Simulation summary

Task: estimate the HSE06 result for Au incorporated on the Zn sublattice in orthorhombic Hg3S2Se2Zn in Cmm2, No. 35 (site fraction 1/4) (remark: doubtful: it includes the strain energy of another functional's geometry).
Answer: substitution energy E_sub 2.7 eV

Task: estimate the PBEsol result for Ni incorporated on the Bi sublattice in tetragonal scheelite BiO4V in I41/a, No. 88 (site fraction 1/4).
Answer: substitution energy E_sub 4.3 eV